Calculated properties

compound  symmetry  case  theory  calculated energy band gap [eV]
C6H12AgN2O8  P-1  -2.4% biaxial strain in the (001) plane  HSE06+D3(BJ)  0.00